Computed values

DFT (r2SCAN) predicts that a Ga atom (bonded to 4 O; 2.50 Å from the defect) at interstitial H (charge -1; as a hydroxyl; nearest metals Zn at 2.5 Å, Ga at 2.5 Å, Zn at 2.5 Å, Ga at 2.6 Å and Ga at 3.0 Å) in amorphous Ga-Zn oxide (Ga:Zn = 1:1) (remark: such values missed their lab check; a learned potential made the glass; metals trap two of the electrons; includes a lasting rearrangement of the glass) has a ⁷¹Ga C_Q of 17.2 MHz and an electric-field-gradient (EFG) asymmetry η of 0.61.
hybrid DFT (HSE06) gives the N_O–N_O center in InGaZnO4 (#10) (Ga and Zn ordered in rows, charge +1, spin 1/2, on the O site with 2 Ga and 2 Zn at a mean 1.99 Å and the O site with 2 Ga and 2 Zn at a mean 1.99 Å, about C2h symmetry, nucleus: O with 1 Zn at 2.01 Å and 3 In at 2.17 to 2.20 Å, 3.44 Å from the atom with the most spin, mean of 4 alike) a ¹⁷O HFC principal value Aii (lowest in magnitude) of -1.25 MHz, a ¹⁷O A-tensor eigenvalue of intermediate magnitude of -1.29 MHz, a principal component of A(¹⁷O) with the largest absolute value of -3.64 MHz and a core-polarization contribution to the ¹⁷O isotropic hyperfine coupling constant of 0.50 MHz.
DFT (r2SCAN) gives an ordered alloy with Zn on 1 of 16 Cu sites in Cu (Fm-3m) (neutral Cu15Zn cell of symmetry Im-3m, in tension along [110], other stresses relaxed) a lateral strain normal to both the tensile axis and [001] at 8.8% elongation of 2.1 % and a lateral strain normal to both the tensile axis and [001] at 10% elongation of 2.9 %.
DFT (r2SCAN) predicts that InAs (F-43m) (in shear on (001) along [110], other stresses relaxed) (remark: not checked against measurements) has an engineering shear strain γ at the ideal shear strength of 31.5 %.
HSEsol predicts that the In_Hf–Nb_Hf center in monoclinic HfO2 (in its lowest form at each charge) (remark: the supercell may bias an open shell's anisotropy; not checked against measurements) has a ∂E^f/∂ε_biax, (001) plane, tensile ε > 0, q = -1, EF = VBM of -24 meV/% and a strain coefficient of the formation energy for uniaxial stress along [100], tension positive, charge state q = -1, EF = VBM of -55 meV/%.
hybrid DFT (HSE06) predicts that an O vacancy with added 2 H near the interface of SiO2 on relaxed Si0.25Ge0.75(001) (0.0 Å into the amorphous SiO2 from interface 1) (remark: one site in one model; the passivant doesn't stay bonded at the defect) has a total spin magnetization in charge state +1 of 1 μ_B and a Hirshfeld spin population of the most spin-polarized atom, Si, charge state +1 of 0.54 μ_B.
DFT (r2SCAN) predicts that an In atom (neighbours O at 2.04, 2.15, 2.30, 2.34 and 2.39 Å; H at 1.85 Å; nearest metal Zn at 3.03 Å; 1.85 Å from the defect) at an O vacancy holding two H (charge 0; as two H on metals; the missing O was bonded to 2 In and 1 Zn; nearest metals Zn at 2.0 Å, In at 2.1 Å, Zn at 2.9 Å, In at 3.1 Å and Zn at 3.4 Å) in amorphous In-Ga-Zn-O (In:Ga:Zn = 2:1:2) (remark: such values missed their lab check, which had only other elements; a learned potential made the glass; includes a lasting rearrangement of the glass) has a ¹¹⁵In nuclear quadrupole coupling constant (C_Q) of -386 MHz and an electric-field-gradient (EFG) asymmetry η of 0.45.
r2SCAN+rVV10 predicts that the band of the Si-H stretch of SiH bonded to three Ge (mixed with the Si-H stretch of SiH bonded to two Ge and Si; one mode per cell) on Si0.5Ge0.5(100)-(2×1), with one H on each dimer atom (1.2 nm² cell) (remark: not checked against measurements; one random arrangement of the alloy) has a per-cell infrared absorption intensity for light polarized normal to the surface of 3.3 km/mol.
optB88-vdW//rev-vdW-DF2 predicts that MoH2Cp2 adsorbed on Mo(110) precovered with 6.8 O per nm² (1.75 nm² cell) (remark: the same calculation in rev-vdW-DF2 missed its lab check on clean surfaces; an adsorbate's ring lies on the surface, and has nearly left its metal; an adsorbed state may be short-lived; it may split as it lands) has an adsorption energy difference from the bare surface (positive if weaker) of 0.68 eV.
hybrid DFT (HSE06) predicts that the S_As–V_Ga center in zinc-blende GaAs (charge -1, spin 1/2, about Cs symmetry, nucleus: S with 3 Ga at 2.37 Å, part of the defect, 3.93 Å from the atom with the most spin) (remark: the isotropic part lacks core polarization) has an isotropic component of the sulfur-33 hyperfine interaction of -0.59 MHz and a b(³³S) [A∥ = a + 2b] of 0.32 MHz.
RPBE//rev-vdW-DF2 predicts that the reaction Ir(CH2CHCHCH2)(Cp)* → Ir(CH2CHCHCH2)* + (Cp)* on Ir(111) precovered with 1.9 (Cp) per nm² (1.61 nm² cell) (remark: the layer has a lower arrangement that the search missed; any barrier to entering the layer is left out; DFT didn't follow the whole path) has a saddle-point energy with respect to the gaseous reactant of 2.19 eV.
PBEsol on HSE06 geometries gives S on Si's site next to Zn on Si's site in diamond cubic Si (Fd-3m) (charge +1, spin 1/2, about Cs symmetry, nucleus: Si with 3 Si at 2.32 to 2.36 Å and 1 Zn at 2.41 Å, with the most spin, mean of 2 alike) (remark: probably depends on the cell's size) an atomic spin population (Voronoi partitioning) of 0.091 electrons.
PBE0-D3(BJ)/SMD//B3LYP-D4 predicts that the Si-Si bond oxidation of SiF3-Si(GeH3)3 (SiGe cluster model) by peracetic acid in aqueous solution (3 further explicit waters, etchant at 1 mol/L, an alternative to the lowest path found, multistep oxidation) (remark: this method missed its lab check) has an effective activation Gibbs energy at 25 °C (maximum rise above the lowest preceding minimum, reactants included) of 55.4 kJ/mol.
ωB97X-D3(BJ) gives the gas-phase protolysis SiH(OCH3)3 + H2 → SiH2(OCH3)2 + CH3OH a Si-H distance (new bond, first product) of 1.48 angstrom, a Si–H Mayer bond order in the first product (new bond) of 0.95, a Hirshfeld partial charge on the Si atom of the first product of 0.44 e, a length of the newly formed H–O bond in the second product of 0.96 angstrom and a H-O Mayer BO (bond formed, product 2) of 0.98.
r2SCAN-D4/SMD//B3LYP-D4 predicts that wet-etch cleavage of the Si-C bond of Si(OH)3-CF3 by HF in water (cluster stand-in for an as-deposited or plasma-exposed low-k film) (3 further explicit waters, etchant at 1 mol/L, associative path) (remark: this method missed its lab check) has an effective activation Gibbs energy at 25 °C (maximum rise above the lowest preceding minimum, reactants included) of 78.8 kJ/mol and a log10 k (Eyring, per bond, k in s⁻¹, 25 °C, 1 M etchant) of -1.0.
hybrid DFT (HSE06) predicts that Mg on Al's site next to Ti on Al's site in wurtzite AlN (P63mc) (in its lowest form at each charge) (remark: not checked against measurements) has a V_rel (q = 0) of 7.1 Å³, a biaxial strain coefficient of the formation energy, (001) plane, tensile strain positive, charge state q = 0 of -193 meV/% and a formation energy change per unit tensile strain under [100] uniaxial stress, defect charge 0 of -68 meV/%.
RPBE//rev-vdW-DF2 predicts that the reaction Pt(MeCp)* + O* → Pt* + cyclo[C(CH3)(O)CHCHCHCH]* on Pt(111) (remark: this method puts whole depositions too far uphill) has a ΔE of reaction with adsorbates at infinite separation of 0.94 eV.
RPBE on r2SCAN geometries predicts that vacancy-mediated lanthanum diffusion in IrSi (#62) (on Si's site, paired with a vacancy of Si, axes b < a < c) (remark: not checked against measurements; may not be converged with the cell's size; the host rearranges differently round the pair and the lone vacancy; in the lowest pair an atom of Ir has filled the Si vacancy and left its own site empty) has a binding energy of the solute–vacancy pair (positive values mean binding) of 2.47 eV.
DFT-PBEsol predicts that the A-type step on the (111) surface of Co (#225) (unreconstructed, one layer high, from the vicinal (335) surface with terraces 7.8 Å wide, mean over the Co atoms with 9 neighbours within 2.94 Å) has a displacement u⊥ from the bulk lattice site (normal to the vicinal plane, positive outwards) of -0.06 angstrom, an average change from bulk in the lengths of bonds to neighboring atoms of -1.1 %, an occupied d-band center relative to the Fermi level of -2.08 eV and a magnetic moment on the atom of 1.70 μ_B.
HSE06-D3(BJ) gives the band of the O-H stretch of weakly hydrogen-bonded OH bonded to Si (one mode per cell) at the reacting site before the step O-HfBr3* + H2S → O-HfBr2(SH)* + HBr (earlier: HfBr4 binds at O-H and loses Br as HBr) on α-cristobalite SiO2(101) with 4.9 single silanols per nm² (1.6 nm² cell) (remark: not checked against measurements) a per-cell infrared absorption intensity for light polarized normal to the surface of 130 km/mol.
ωB97X-D3(BJ) gives the gas-phase protolysis TaH3Cp2 + HCl → TaH3CpCl + CpH a Ta-Cl distance (new bond, first product) of 2.30 angstrom, a Ta–Cl Mayer bond order in the first product (new bond) of 1.10, a Hirshfeld partial charge on the Ta atom of the first product of 0.38 e, a length of the newly formed H–C bond in the second product of 1.11 angstrom and a H-C Mayer BO (bond formed, product 2) of 0.92.
rev-vdW-DF2 predicts that an ordered monolayer of the alcohol C8H18O (R-OH → RO* + H*, R = octyl, H* on a surface anion) on bare w-ZnO(10-10) (3.98 molecules per nm², 2 per cell) (remark: not checked against measurements; protons moved, so the layer isn't quite the equation's product) has a reaction energy per molecule relative to the uncoated surface and gas-phase molecules (negative = favorable) of -1.96 eV and a SAM formation energy per area vs the unfunctionalized surface and gas-phase precursor (favorable when negative) of -7.8 eV/nm².
PW6B95-D3(BJ)//ωB97X-D3(BJ) gives the initial complex of BH2Br with AlH3 on the gas-phase ligand-exchange pathway to BH3 + AlH2Br (singlet) (remark: not checked against measurements) a ΔH_298 with respect to the isolated reactants of -131.9 kJ/mol.
B3LYP-D4/C-PCM predicts that the transition state in the aqueous cleavage of the Si-Si bond of SiH-Si at a corner of a ten-atom cage cut from silicon and capped with H, as on a (111) face (a cluster model of silicon) by HF with H3O⁺ (3 further explicit waters, etchant at 1 mol/L, its parts already together, direct path with no adduct; at this point: Si-F forms, Si-Si breaks and 3 H transfers) has a distance between the central Si and the leaving Si of 3.466 angstrom, an imaginary frequency magnitude of 208 cm^-1, an interatomic distance r(Si-F) for the developing bond of 1.691 angstrom and an angle between the forming bond and the leaving-group bond of 174 degrees.